Simulation summary

r2SCAN meta-GGA run on Zn4SeS3 (space group P-43m), P on S's site, an ordered alloy (remark: this charge state isn't settled) finished: phosphorus Bader net charge at a total defect charge of +1 = -0.57 e